First-principles data

YCo2Ga3 [Cmcm] was studied in r²SCAN, where its calculated band gap equals 0.00 eV.